Within r2SCAN on r2SCAN+rVV10 geometries, one H2 molecule in non-crystalline Ta<sub>3</sub>N<sub>5</sub> (at one cell's bottleneck, in a ring of 4 Ta and 4 N atoms, centred 1.9 Å from the nearest atom of the undisturbed glass, closest contact H to N 1.90 Å) (remark: not checked against measurements; a learned potential made the glass; bonds of the glass change; for the intact gas, which may also react with the glass) is found to have a permeation barrier (highest point on the lowest-barrier path through the glass, relative to the free gas) of 1.64 eV and an overall diffusion barrier along the optimal minimum-energy path (MEP) through the glass, referenced to the lowest-energy site of 1.63 eV.
One Ar atom in non-crystalline SnO<sub>2</sub> (at one cell's bottleneck, centred 1.53 Å from the nearest atom of the undisturbed glass, closest contact Ar to O 2.51 Å) was studied in rev-vdW-DF2 on r2SCAN+rVV10 geometries (remark: not checked against measurements; a learned potential made the glass; bonds of the glass change; what the saddle joins is unconfirmed; a lower path may be missing; the top is approximate, as no saddle converged), where its permeation barrier (highest point on the lowest-barrier path through the glass, relative to the free gas) equals 5.30 eV and its overall diffusion barrier along the optimal minimum-energy path (MEP) through the glass, referenced to the lowest-energy site equals 3.00 eV.
Within rev-vdW-DF2 on r2SCAN+rVV10 geometries, one CO molecule in non-crystalline TiSi<sub>2</sub>O<sub>6</sub> (at one cell's bottleneck, in a ring of 1 Ti, 7 Si and 8 O atoms, centred 1.7 Å from the nearest atom of the undisturbed glass, closest contact O to O 2.58 Å) (remark: not checked against measurements; a learned potential made the glass) is found to have a permeation barrier (highest point on the lowest-barrier path through the glass, relative to the free gas) of 1.08 eV and an overall diffusion barrier along the optimal minimum-energy path (MEP) through the glass, referenced to the lowest-energy site of 1.56 eV.
Within rev-vdW-DF2 on r2SCAN+rVV10 geometries, one Ar atom in non-crystalline GeO<sub>2</sub> (at one cell's bottleneck, in a ring of 8 Ge and 8 O atoms, centred 2.09 Å from the nearest atom of the undisturbed glass, closest contact Ar to O 2.60 Å) (remark: not checked against measurements; a learned potential made the glass) is found to have a permeation barrier (highest point on the lowest-barrier path through the glass, relative to the free gas) of 1.06 eV and an overall diffusion barrier along the optimal minimum-energy path (MEP) through the glass, referenced to the lowest-energy site of 1.28 eV.
Within r2SCAN+rVV10, one Kr atom in non-crystalline Al<sub>3</sub>O<sub>3</sub>N (remark: not checked against measurements; a learned potential made the glass; in some cells a lower path may be missing, or what the saddle joins is unconfirmed, or the top is approximate, as no saddle converged, or the gas only turns or shifts at the saddle, or one of the path's saddles is unconfirmed, so the barrier may be too low) is found to have a median permeation activation energy E<sub>P</sub> (5 cells, maximum along the most favorable pathway through the glass, measured from the free gas) of 6.71 eV, a ZPE-corrected E<sub>a</sub> for permeation (energy maximum on the lowest-barrier route through the amorphous solid, relative to the free gaseous permeant, median of 5 cells) of 6.74 eV, a median diffusion barrier over 5 cells (highest point on the lowest-barrier path through the glass, relative to the lowest-energy site) of 4.50 eV and an E<sub>diff</sub> incl. ZPE (top of easiest path through the glass vs. lowest site, median of 5 cells) of 4.50 eV.
Within r2SCAN+rVV10, one N2 molecule in non-crystalline CaMgSi<sub>2</sub>O<sub>6</sub> (at one cell's bottleneck, in a ring of 2 Ca, 1 Mg, 3 Si and 6 O atoms, centred 1.46 Å from the nearest atom of the undisturbed glass, closest contact N to O 2.38 Å) (remark: not checked against measurements; a learned potential made the glass; bonds of the glass change; a lower path may be missing) is found to have a permeation barrier (highest point on the lowest-barrier path through the glass, relative to the free gas) of 2.91 eV, an overall diffusion barrier along the optimal minimum-energy path (MEP) through the glass, referenced to the lowest-energy site of 2.30 eV and a ZPE correction to the permeation barrier of 0.06 eV.
One Kr atom in non-crystalline Nb<sub>2</sub>O<sub>5</sub> (at one cell's bottleneck, in a ring of 6 Nb and 6 O atoms, centred 2.06 Å from the nearest atom of the undisturbed glass, closest contact Kr to O 2.77 Å) was studied in PBE0-D3(BJ) on r2SCAN+rVV10 geometries (remark: not checked against measurements; a learned potential made the glass; bonds of the glass change), where its permeation barrier (highest point on the lowest-barrier path through the glass, relative to the free gas) equals 1.42 eV and its overall diffusion barrier along the optimal minimum-energy path (MEP) through the glass, referenced to the lowest-energy site equals 1.64 eV.